Relaxed structures from a DFT study of interstitial O near the interface of SiO2 on GaN(1-100)

They can include metastable forms and reference structures, such as a clean host or a free molecule. Learned potentials proposed many of the starting structures, and made any amorphous part.

A periodic cell (Ga80H4N80O71Si35, charge +1, net moment 1 μB), relaxed in r2SCAN:
270
Lattice="12.7344 0 0 0 10.3688 0 -0.7418 0.9081 25.2844" pbc="T T T"
N 10.894 4.697 0.443
Ga 10.912 2.723 0.599
N 4.576 4.841 0.634
Ga 10.939 7.929 0.647
Ga 1.399 8.04 0.622
N 10.862 9.882 0.639
N 1.474 10.029 0.606
Ga 1.41 2.794 0.682
N 7.714 4.61 0.713
N 1.399 4.747 0.675
Ga 7.748 8.014 0.686
Ga 4.6 2.885 0.802
Ga 4.556 8.063 0.803
N 4.629 10.016 0.826
Ga 7.741 2.697 0.949
N 7.707 9.982 0.901
Ga 12.527 0.235 1.49
Ga 12.487 5.422 1.478
N 12.52 2.185 1.578
Ga 9.339 5.362 1.557
Ga 2.972 5.48 1.597
N 9.349 7.309 1.629
N 12.552 7.373 1.594
Ga 9.357 0.207 1.716
Ga 2.995 0.284 1.691
N 2.988 2.235 1.685
N 9.414 2.151 1.733
Ga 6.172 5.428 1.656
N 2.929 7.421 1.681
N 6.168 7.371 1.679
Ga 6.157 0.267 1.831
N 6.119 2.205 1.835
Ga 12.519 2.825 3.414
N 2.978 4.813 3.442
N 9.354 4.775 3.432
N 12.512 4.787 3.36
Ga 12.536 8.01 3.421
N 12.535 9.973 3.375
Ga 9.381 2.823 3.522
Ga 2.974 2.858 3.501
N 6.159 4.804 3.502
Ga 2.95 8.029 3.501
Ga 6.168 8.004 3.51
Ga 9.357 7.973 3.459
N 9.36 9.93 3.525
N 2.975 9.986 3.502
Ga 6.157 2.856 3.605
N 6.158 9.951 3.608
Ga 1.359 5.433 4.34
Ga 10.953 5.423 4.348
Ga 7.778 0.233 4.444
Ga 10.97 0.228 4.373
Ga 1.359 0.255 4.363
Ga 4.55 0.255 4.449
N 1.365 2.21 4.384
N 10.971 2.184 4.418
Ga 4.554 5.447 4.401
Ga 7.774 5.426 4.393
N 1.362 7.384 4.412
N 4.553 7.392 4.419
N 7.768 7.369 4.415
N 10.963 7.372 4.39
N 4.545 2.208 4.461
N 7.783 2.192 4.453
Ga 1.371 2.845 6.215
Ga 10.95 2.839 6.235
N 1.37 4.8 6.202
N 4.568 4.804 6.25
N 7.769 4.793 6.244
N 10.946 4.794 6.211
Ga 1.379 8.027 6.236
Ga 4.565 8.027 6.247
Ga 7.76 8.02 6.24
Ga 10.96 8.018 6.221
N 1.375 9.983 6.213
N 10.956 9.971 6.225
Ga 7.774 2.841 6.269
Ga 4.563 2.852 6.27
N 4.558 9.977 6.272
N 7.765 9.97 6.274
Ga 2.96 0.256 7.144
Ga -0.209 5.439 7.147
Ga 2.959 5.44 7.137
N 9.364 7.38 7.139
Ga -0.2 10.617 7.145
Ga 9.367 10.62 7.144
N -0.206 2.203 7.165
N 2.959 2.209 7.15
N 6.172 2.207 7.173
N 9.366 2.206 7.191
Ga 6.173 5.438 7.155
Ga 9.365 5.429 7.154
N -0.192 7.389 7.196
N 2.97 7.391 7.174
N 6.159 7.389 7.172
Ga 6.16 10.619 7.155
Ga 9.352 8.033 8.945
Ga -0.214 2.858 8.979
Ga 2.977 2.854 8.964
Ga 6.177 2.856 8.993
Ga 9.347 2.854 9.02
N -0.213 4.813 9.009
N 2.959 4.808 8.987
N 6.18 4.81 9.009
N 9.366 4.802 9.015
Ga -0.175 8.031 9.03
Ga 2.994 8.04 8.999
Ga 6.156 8.033 9.001
N -0.202 9.98 8.991
N 2.97 9.986 8.979
N 6.155 9.981 8.986
N 9.352 9.989 8.986
N 1.381 2.199 9.863
N 4.576 2.204 9.875
N 10.944 2.226 9.949
Ga 7.78 5.427 9.944
Ga 1.376 5.458 9.921
Ga 4.564 5.455 9.882
N 7.775 7.38 9.88
N 10.93 7.38 9.902
Ga 1.392 10.61 9.899
Ga 4.561 10.613 9.897
Ga 7.742 10.642 9.875
Ga 10.944 10.645 9.878
N 7.753 2.23 9.966
Ga 10.941 5.424 9.967
N 1.446 7.407 10.006
N 4.561 7.407 9.976
Ga 1.404 2.831 11.65
Ga 4.574 2.867 11.669
N 4.56 4.825 11.697
Ga 7.766 8.053 11.664
Ga 10.81 8.102 11.656
N 1.418 9.976 11.733
N 4.541 9.977 11.721
N 7.719 9.997 11.684
N 10.911 10.014 11.709
Ga 10.943 2.814 11.792
Ga 7.722 2.865 11.817
N 1.357 4.826 11.758
N 7.806 4.809 11.818
N 10.922 4.792 11.849
Ga 4.601 8.043 11.831
Ga 1.615 8.075 11.855
N -0.186 7.559 12.422
N 2.982 2.243 12.543
N -0.143 2.086 12.641
N 6.246 7.354 12.624
Ga 9.297 10.626 12.609
N 6.108 2.172 12.735
N 9.336 2.179 12.673
Ga 2.993 5.415 12.695
Ga 6.154 5.401 12.659
N 9.336 7.449 12.71
Ga -0.203 10.471 12.665
Ga 2.991 10.64 12.723
Ga 6.133 10.577 12.671
Ga -0.201 5.051 12.852
Ga 9.351 5.453 12.862
N 3.09 7.385 13.098
O -0.267 6.869 13.634
H 9.356 2.457 13.657
Si 2.925 2.86 14.196
O 2.834 4.448 14.198
O 5.998 4.454 14.198
O -0.249 9.376 14.183
O 6.052 9.565 14.193
O 9.156 9.818 14.207
H 2.88 10.258 14.184
Si 0.078 2.576 14.316
Si 5.797 2.877 14.345
Si 6.317 7.992 14.27
Si 9.158 8.227 14.312
O -0.223 4.146 14.397
O 9.49 5.105 14.646
O 1.579 2.199 14.815
O 4.319 2.382 14.842
O 5.151 7.094 14.946
Si 3.581 7.528 14.921
O 7.768 7.637 14.914
Si 12.009 8.036 14.886
O 11.75 1.665 15.116
O 10.451 7.813 15.174
O 6.752 2.226 15.433
O 3.675 8.967 15.703
O 2.749 6.532 15.886
O 0.02 7.383 16.103
Si 9.436 4.686 16.206
O 10.379 3.397 16.447
Si 11.373 2.168 16.613
O 7.966 4.174 16.62
Si 7.303 2.733 16.867
O 8.23 1.469 17.186
O 0.011 2.662 17.292
O 9.855 5.781 17.325
Si 3.898 9.213 17.315
O 10.756 0.95 17.459
Si 2.778 6.468 17.537
Si 0.085 7.653 17.709
O 2.784 10.335 17.674
O 0.359 9.247 17.754
O 3.658 7.749 17.98
O 5.287 9.673 18.029
O 6.279 2.973 18.073
O 3.438 5.129 18.147
O 1.286 6.66 18.142
Si 9.332 1.018 18.236
O 11.481 7.358 18.523
Si 1.471 10.071 18.583
Si 10.138 6.483 18.756
O 9.004 9.941 18.789
Si 0.427 2.559 18.852
O 1.599 3.592 19.095
O 0.901 1.061 19.186
O 8.883 7.412 19.177
O 4.107 2.794 19.336
Si 3.1 4.051 19.328
O 9.395 2.176 19.366
Si 5.699 2.567 19.52
Si 5.641 9.861 19.635
O 1.878 9.058 19.74
O 11.914 2.954 19.773
O 6.048 1.037 19.857
Si 8.542 8.835 19.859
O 10.43 5.516 20.03
O 6.933 8.969 20.075
Si 10.592 2.338 20.453
O 4.339 9.575 20.576
O 6.314 3.434 20.748
O 3.177 4.671 20.808
O 10.941 0.842 20.92
O 3.319 7.23 20.892
Si 2.95 8.781 20.893
O 8.166 5.257 21.224
O 5.502 5.865 21.234
O 9.445 9.042 21.207
Si 9.758 4.986 21.411
O 10.073 3.398 21.548
Si 3.901 5.897 21.529
Si 6.663 4.779 21.571
O 12.08 8.939 21.797
Si 10.733 9.862 21.79
O 2.088 9.113 22.206
O 10.363 5.681 22.773
Si 0.593 9.257 22.82
O 3.494 5.806 23.105
O 0.322 10.847 23.129
O 6.633 4.669 23.195
O 10.532 10.416 23.29
O 2.64 0.899 23.842
O 8.222 11.041 23.817
O 8.271 6.569 23.943
O 5.44 11.081 23.887
Si 9.876 6.44 24.129
O 5.635 6.84 24.155
O 0.543 8.398 24.184
Si 9.758 1.028 24.276
Si 1.103 1.282 24.262
Si 6.887 5.848 24.265
O 10.109 2.592 24.371
O 0.786 2.845 24.366
Si 4.041 6.632 24.371
O 10.432 7.909 24.368
Si 6.875 1.172 24.542
Si 4.041 1.309 24.499
O 4.09 2.905 24.545
O 3.471 8.109 24.523
H 7.08 8.726 24.464
O 6.985 2.743 24.669
H 0.686 6.001 24.995

A periodic cell (Ga80H4N80O71Si35, charge +2), relaxed in r2SCAN:
270
Lattice="12.7344 0 0 0 10.3688 0 -0.7418 0.9081 25.2844" pbc="T T T"
N 10.888 4.699 0.42
Ga 10.909 2.726 0.583
N 4.576 4.847 0.625
Ga 10.946 7.938 0.649
Ga 1.392 8.047 0.602
N 1.463 10.035 0.602
Ga 1.405 2.8 0.677
N 7.709 4.614 0.693
N 1.397 4.752 0.665
Ga 7.737 8.027 0.741
N 10.852 9.886 0.653
Ga 4.59 2.89 0.794
Ga 4.54 8.068 0.801
N 4.619 10.018 0.831
Ga 7.734 2.705 0.94
N 7.696 9.983 0.909
Ga 12.525 0.242 1.491
Ga 9.338 5.355 1.536
Ga 12.482 5.425 1.462
N 12.513 2.191 1.573
Ga 6.169 5.424 1.645
Ga 2.968 5.485 1.587
N 9.345 7.31 1.626
N 12.552 7.377 1.594
Ga 9.354 0.218 1.719
Ga 2.982 0.289 1.687
N 2.983 2.239 1.683
N 9.406 2.158 1.725
N 2.92 7.426 1.677
N 6.158 7.373 1.686
Ga 6.141 0.276 1.835
N 6.113 2.211 1.833
N 12.51 4.794 3.349
Ga 12.515 2.833 3.409
N 2.975 4.819 3.434
N 9.352 4.783 3.419
Ga 12.538 8.017 3.421
N 12.533 9.98 3.377
Ga 9.378 2.831 3.518
Ga 2.969 2.865 3.499
N 6.158 4.81 3.495
Ga 2.941 8.036 3.5
Ga 6.159 8.012 3.529
Ga 9.357 7.983 3.47
N 9.355 9.936 3.528
N 2.97 9.992 3.502
Ga 6.155 2.863 3.608
N 6.154 9.957 3.614
Ga 1.355 5.439 4.334
Ga 10.953 5.427 4.34
Ga 7.776 0.243 4.45
Ga 10.972 0.236 4.375
Ga 1.356 0.263 4.367
N 1.361 2.217 4.382
N 10.967 2.191 4.413
Ga 7.775 5.43 4.387
Ga 4.55 5.452 4.394
N 1.359 7.39 4.415
N 4.544 7.398 4.423
N 7.767 7.376 4.417
N 10.961 7.378 4.386
Ga 4.541 0.262 4.452
N 4.542 2.213 4.459
N 7.781 2.199 4.451
Ga 10.95 2.846 6.237
Ga 1.368 2.853 6.218
N 1.371 4.807 6.193
N 4.568 4.81 6.238
N 7.772 4.8 6.234
N 10.945 4.801 6.199
Ga 1.377 8.034 6.246
Ga 10.962 8.024 6.23
N 1.376 9.989 6.215
N 10.959 9.977 6.223
Ga 7.779 2.848 6.275
Ga 4.561 2.859 6.275
Ga 4.556 8.033 6.264
Ga 7.767 8.025 6.257
N 4.557 9.982 6.274
N 7.768 9.975 6.277
N 2.957 2.212 7.15
Ga -0.21 5.444 7.143
Ga 2.959 5.449 7.127
Ga 6.175 5.443 7.147
Ga 2.956 0.26 7.152
Ga 6.161 0.258 7.158
Ga 9.374 0.256 7.153
N -0.207 2.209 7.165
N 6.171 2.212 7.165
N 9.37 2.21 7.191
Ga 9.369 5.436 7.154
N -0.193 7.395 7.2
N 2.962 7.4 7.194
N 6.157 7.394 7.163
N 9.373 7.388 7.151
Ga -0.198 10.624 7.152
Ga -0.213 2.86 8.991
Ga 2.972 2.856 8.973
Ga 6.181 2.859 8.996
Ga 9.361 2.854 9.032
N -0.21 4.814 8.993
N 2.973 4.811 8.964
N 6.185 4.811 8.989
N 9.37 4.802 9.003
Ga 2.974 8.042 9.049
Ga 6.157 8.033 9.005
Ga 9.38 8.034 8.981
N -0.193 9.985 8.992
N 2.974 9.988 8.986
N 6.16 9.982 8.984
N 9.367 9.991 8.986
Ga -0.17 8.034 9.052
N 1.379 2.203 9.88
N 4.576 2.203 9.868
Ga 7.782 5.428 9.936
Ga 1.391 5.472 9.886
Ga 4.575 5.46 9.871
N 7.777 7.379 9.857
N 10.961 7.383 9.943
Ga 1.396 10.613 9.913
Ga 4.567 10.616 9.9
Ga 7.755 10.644 9.874
Ga 10.955 10.641 9.901
N 7.757 2.229 9.953
N 10.954 2.231 9.973
Ga 10.94 5.429 9.956
N 4.564 7.409 9.975
N 1.417 7.416 10.063
Ga 7.786 8.051 11.646
Ga 1.39 2.882 11.67
Ga 4.574 2.865 11.67
N 1.388 4.844 11.704
N 4.58 4.819 11.673
N 1.424 9.96 11.736
N 4.554 9.972 11.724
N 7.741 9.998 11.671
N 10.948 9.988 11.712
Ga 7.733 2.857 11.815
Ga 10.965 2.863 11.828
N 7.807 4.797 11.791
N 10.941 4.813 11.843
Ga 4.595 8.033 11.85
Ga 10.948 8.045 11.753
Ga 1.452 8.044 11.995
N 2.968 2.233 12.537
Ga -0.184 5.509 12.633
N 6.266 7.352 12.613
N 9.334 7.441 12.646
Ga 9.333 10.614 12.603
N -0.132 2.136 12.682
N 6.112 2.158 12.714
N 9.352 2.177 12.668
Ga 3.009 5.433 12.656
Ga 6.167 5.398 12.656
Ga -0.187 10.512 12.651
Ga 2.993 10.632 12.694
Ga 6.16 10.567 12.667
Ga 9.343 5.463 12.837
N -0.229 7.42 12.838
N 3.11 7.382 13.1
H 9.347 2.446 13.656
O 2.961 4.452 14.15
Si 2.947 2.869 14.182
O 6.007 4.425 14.178
O -0.124 9.618 14.239
O 6.098 9.559 14.185
O 9.188 9.799 14.192
H 2.92 10.25 14.18
Si 5.801 2.849 14.329
Si 6.387 7.987 14.267
Si 9.238 8.202 14.258
Si 0.044 2.461 14.382
O 0.287 4.997 14.371
Si 12.19 8.095 14.5
O 12.104 3.964 14.647
O 9.355 5.071 14.61
O 4.321 2.341 14.826
O 1.572 2.31 14.853
O 5.222 7.097 14.947
Si 3.64 7.484 14.904
O 7.848 7.632 14.895
O 10.642 7.775 14.912
O 11.717 1.56 15.157
O 6.745 2.173 15.41
O 0.194 7.406 15.746
O 3.674 8.931 15.679
O 2.867 6.437 15.849
Si 9.305 4.627 16.159
O 10.181 3.269 16.33
Si 11.253 2.126 16.613
O 7.836 4.157 16.624
Si 7.215 2.697 16.87
O 8.132 1.445 17.251
O -0.172 2.739 17.319
O 9.77 5.687 17.282
Si 3.893 9.172 17.301
Si 0.101 7.59 17.376
O 10.671 0.905 17.469
Si 2.789 6.404 17.488
O 0.402 9.17 17.559
O 2.794 10.306 17.66
O 1.242 6.579 17.927
O 6.152 2.925 18.046
O 3.621 7.712 17.964
O 5.29 9.62 18.007
O 3.426 5.09 18.176
O 11.478 7.297 18.181
Si 9.271 1.042 18.276
Si 1.428 9.998 18.48
Si 10.147 6.492 18.631
Si 0.367 2.514 18.831
O 8.942 10.011 18.914
O 0.783 0.977 19.037
O 1.598 3.484 19.029
O 8.929 7.463 19.079
O 9.41 2.264 19.331
Si 3.059 4.009 19.346
O 4.084 2.771 19.45
Si 5.677 2.528 19.534
Si 5.622 9.819 19.615
O 1.806 9.015 19.68
O 6.039 0.994 19.855
O 11.953 2.905 19.877
Si 8.514 8.808 19.871
O 10.451 5.596 19.97
O 6.897 8.9 20.078
Si 10.561 2.369 20.472
O 4.289 9.552 20.519
O 6.369 3.406 20.723
O 3.056 4.668 20.816
Si 2.893 8.768 20.83
O 3.276 7.221 20.894
O 10.791 0.859 20.974
O 8.143 5.332 21.152
O 5.439 5.799 21.209
O 9.405 8.972 21.242
Si 9.742 5.062 21.335
O 10.037 3.476 21.521
Si 6.665 4.779 21.521
Si 3.84 5.873 21.511
O 12.044 8.961 21.781
Si 10.671 9.845 21.799
O 2.05 9.141 22.151
O 10.328 5.745 22.722
Si 0.568 9.28 22.786
O 3.477 5.8 23.105
O 0.296 10.867 23.12
O 6.684 4.687 23.158
O 10.509 10.369 23.323
O 2.625 0.89 23.846
O 8.205 11.026 23.833
O 5.427 11.065 23.893
O 8.261 6.634 23.96
Si 9.869 6.461 24.101
O 5.633 6.849 24.134
Si 6.892 5.861 24.237
O 0.542 8.421 24.16
Si 9.748 1.014 24.28
Si 1.088 1.288 24.252
O 10.097 2.579 24.365
O 0.785 2.853 24.365
Si 4.036 6.636 24.353
O 10.452 7.913 24.382
Si 6.857 1.172 24.541
Si 4.026 1.302 24.495
O 4.087 2.897 24.545
O 3.47 8.115 24.52
H 7.067 8.715 24.498
O 6.961 2.744 24.663
H 0.686 5.998 24.982

A periodic cell (Ga80H4N80O71Si35, charge +2), relaxed in r2SCAN:
270
Lattice="12.7344 0 0 0 10.3688 0 -0.7418 0.9081 25.2844" pbc="T T T"
N 10.888 4.69 0.415
Ga 10.911 2.718 0.583
N 4.572 4.845 0.621
Ga 1.394 8.044 0.599
N 1.463 10.033 0.602
Ga 1.406 2.796 0.681
N 7.705 4.608 0.688
N 1.397 4.748 0.665
Ga 10.946 7.931 0.65
Ga 7.736 8.023 0.738
N 10.852 9.88 0.663
Ga 4.59 2.887 0.795
Ga 4.541 8.066 0.803
N 4.62 10.015 0.832
Ga 7.733 2.701 0.943
N 7.697 9.98 0.911
Ga 12.526 0.237 1.494
Ga 9.336 5.349 1.531
Ga 12.482 5.42 1.46
N 12.514 2.187 1.577
Ga 6.166 5.42 1.642
Ga 2.967 5.482 1.588
N 9.345 7.304 1.626
N 12.554 7.372 1.593
Ga 9.353 0.213 1.724
Ga 2.982 0.286 1.689
N 2.984 2.236 1.687
N 9.407 2.153 1.727
N 2.92 7.423 1.678
N 6.159 7.369 1.688
Ga 6.141 0.272 1.837
N 6.112 2.207 1.836
N 12.512 4.79 3.349
Ga 12.518 2.829 3.412
N 2.975 4.816 3.435
N 9.352 4.779 3.417
Ga 12.54 8.012 3.422
N 12.535 9.975 3.381
Ga 9.38 2.827 3.52
Ga 2.969 2.862 3.503
N 6.154 4.807 3.494
Ga 2.941 8.031 3.501
Ga 6.157 8.007 3.53
Ga 9.357 7.978 3.47
N 9.356 9.931 3.533
N 2.97 9.988 3.505
Ga 6.154 2.86 3.61
N 6.154 9.953 3.617
Ga 1.357 5.435 4.337
Ga 10.955 5.423 4.338
Ga 10.974 0.232 4.378
Ga 1.358 0.258 4.371
N 1.362 2.213 4.388
N 10.97 2.187 4.416
Ga 4.548 5.448 4.399
Ga 7.773 5.427 4.382
N 1.36 7.386 4.419
N 4.543 7.394 4.427
N 7.767 7.372 4.417
N 10.963 7.373 4.387
Ga 7.777 0.239 4.451
Ga 4.541 0.258 4.456
N 4.542 2.21 4.464
N 7.782 2.195 4.451
Ga 1.37 2.849 6.225
Ga 10.955 2.843 6.24
N 1.373 4.802 6.198
N 4.561 4.807 6.244
N 7.767 4.796 6.229
N 10.95 4.799 6.2
Ga 10.965 8.021 6.231
N 1.378 9.985 6.221
N 10.965 9.974 6.228
Ga 7.781 2.845 6.275
Ga 4.56 2.856 6.279
Ga 1.379 8.029 6.251
Ga 4.552 8.028 6.269
Ga 7.765 8.023 6.256
N 4.555 9.978 6.28
N 7.771 9.973 6.28
Ga -0.204 5.441 7.147
Ga 2.955 5.444 7.144
Ga 6.169 5.44 7.147
Ga 9.364 5.436 7.137
N 9.373 7.387 7.149
N -0.203 2.207 7.176
N 2.957 2.208 7.16
N 6.174 2.208 7.164
N 9.375 2.207 7.19
N -0.191 7.392 7.206
N 2.96 7.396 7.206
N 6.157 7.391 7.164
Ga -0.194 10.621 7.16
Ga 2.956 10.624 7.161
Ga 6.162 10.624 7.156
Ga 9.379 10.623 7.155
Ga -0.209 2.857 9.005
Ga 2.973 2.852 8.985
Ga 6.187 2.859 8.991
Ga 9.373 2.852 9.033
N -0.208 4.813 9.002
N 2.957 4.806 8.988
N 6.173 4.809 8.988
N 9.357 4.8 8.979
Ga 6.155 8.029 9.004
Ga 9.379 8.04 8.978
N -0.185 9.984 9.002
N 2.971 9.983 8.998
N 6.165 9.979 8.982
N 9.376 9.994 8.989
Ga -0.167 8.033 9.058
Ga 2.969 8.034 9.06
N 1.384 2.201 9.902
N 4.586 2.198 9.866
N 7.767 2.228 9.944
Ga 7.774 5.428 9.921
Ga 10.922 5.441 9.917
Ga 1.381 5.464 9.928
Ga 4.566 5.452 9.883
N 7.777 7.381 9.854
N 10.959 7.392 9.941
Ga 1.397 10.607 9.934
Ga 4.573 10.612 9.893
Ga 7.761 10.645 9.87
Ga 10.964 10.641 9.914
N 10.962 2.229 9.99
N 4.564 7.401 9.979
N 1.414 7.408 10.085
Ga 7.787 8.058 11.643
Ga 1.408 2.875 11.694
Ga 4.601 2.862 11.666
N 4.562 4.815 11.69
N 4.572 9.957 11.712
N 7.753 10.002 11.668
N 10.97 9.992 11.73
Ga 7.757 2.861 11.8
N 1.351 4.836 11.773
N 7.787 4.8 11.769
N 10.875 4.825 11.764
Ga 4.597 8.018 11.85
Ga 10.953 8.047 11.759
N 1.42 9.95 11.768
Ga 10.982 2.878 11.851
Ga 1.441 8.025 12.015
N 3.007 2.203 12.527
Ga -0.259 5.473 12.636
N 6.271 7.356 12.617
N 9.332 7.456 12.647
Ga 9.344 10.621 12.604
N -0.1 2.174 12.735
N 6.147 2.16 12.702
N 9.367 2.184 12.675
Ga 3 5.399 12.708
Ga 6.164 5.402 12.651
Ga -0.183 10.534 12.702
Ga 3.012 10.611 12.673
Ga 6.173 10.568 12.659
Ga 9.312 5.478 12.806
N -0.233 7.379 12.862
N 3.113 7.36 13.112
H 9.351 2.45 13.664
Si 3.013 2.781 14.191
O 2.898 4.364 14.177
O 6.002 4.434 14.175
O 11.862 4.621 14.198
O 6.09 9.572 14.181
O 9.198 9.812 14.195
H 3.025 10.204 14.164
Si 5.864 2.852 14.316
Si 6.387 8.002 14.268
Si 9.236 8.215 14.264
O -0.135 9.594 14.268
Si 0.22 2.482 14.428
Si 12.179 8.067 14.513
O 9.188 5.13 14.588
O 4.406 2.307 14.823
O 0.281 4.102 14.848
O 1.718 2.05 14.862
Si 3.644 7.478 14.901
O 7.844 7.664 14.906
O 10.629 7.773 14.928
O 5.229 7.11 14.956
O 11.814 1.675 15.175
O 6.845 2.216 15.392
O 0.182 7.316 15.726
O 3.656 8.93 15.669
O 2.889 6.415 15.844
Si 9.255 4.666 16.133
O 10.135 3.304 16.172
Si 11.208 2.202 16.582
O 7.82 4.199 16.706
Si 7.196 2.729 16.894
O 9.788 5.703 17.248
O 10.609 0.913 17.323
Si 3.89 9.177 17.29
O 8.065 1.475 17.361
O -0.345 2.878 17.433
Si 0.119 7.542 17.355
Si 2.81 6.389 17.485
O 0.443 9.12 17.501
O 2.8 10.32 17.646
O 1.26 6.542 17.921
O 6.056 2.942 18.003
O 3.616 7.717 17.952
O 5.293 9.622 17.983
O 3.457 5.087 18.185
O 11.504 7.279 18.184
Si 9.3 1.063 18.262
Si 1.417 9.998 18.432
Si 10.155 6.494 18.611
O 0.711 0.974 18.914
Si 0.339 2.536 18.858
O 1.618 3.457 18.964
O 9.019 10.045 18.951
O 8.951 7.488 19.051
O 9.565 2.307 19.266
Si 3.05 4.012 19.349
Si 5.662 2.54 19.517
O 4.07 2.777 19.511
Si 5.632 9.83 19.589
O 1.798 9.062 19.67
O 6.042 1.007 19.826
O 10.432 5.586 19.948
Si 8.54 8.823 19.862
O 6.919 8.925 20.041
O 12.062 2.884 20.052
Si 10.604 2.379 20.51
O 4.298 9.556 20.494
O 6.399 3.416 20.682
O 2.991 4.694 20.807
Si 2.892 8.789 20.81
O 3.266 7.238 20.875
O 10.747 0.864 21.018
O 8.126 5.364 21.142
O 5.405 5.777 21.194
Si 9.723 5.073 21.322
O 9.407 8.951 21.253
O 10 3.485 21.517
Si 6.654 4.785 21.504
Si 3.807 5.882 21.499
O 12.048 8.967 21.777
Si 10.664 9.833 21.818
O 2.055 9.155 22.138
O 10.321 5.752 22.706
Si 0.574 9.288 22.781
O 6.676 4.681 23.14
O 3.455 5.815 23.096
O 0.297 10.874 23.117
O 10.513 10.339 23.35
O 2.626 0.889 23.848
O 8.209 11.024 23.835
O 5.43 11.066 23.895
O 8.258 6.62 23.957
Si 9.867 6.453 24.095
O 5.627 6.836 24.124
Si 6.887 5.849 24.229
O 0.551 8.427 24.153
Si 9.752 1.003 24.288
Si 1.09 1.289 24.253
Si 4.03 6.635 24.348
O 10.109 2.566 24.367
O 0.789 2.854 24.368
O 10.452 7.901 24.386
Si 6.861 1.171 24.542
Si 4.029 1.301 24.498
O 4.09 2.896 24.547
O 3.475 8.118 24.52
H 7.066 8.707 24.497
O 6.968 2.744 24.663
H 0.688 5.99 24.981
